Computed values

surface reaction ScCp2Cl(ads) + Al(CH₃)₂(ads) → ScCp2(ads) + Al(CH₃)₂Cl(ads) on Al/Sc-terminated Al₃Sc(111) | harmonic transition-state theory on RPBE//rev-vdW-DF2 (remark: the saddle is only one stage's, and another may be higher; DFT didn't follow the whole path) | log10 of the site-normalized forward rate constant in s⁻¹ at unit coverages, 200 °C: 4.9 | log10 of the site-normalized forward rate constant in s⁻¹ at unit coverages, 300 °C: 6.2 | log10 of the site-normalized forward rate constant in s⁻¹ at unit coverages, 400 °C: 7.1 | lg(k_rev/s⁻¹) at 300 °C, site-normalised, unit coverages: 10.5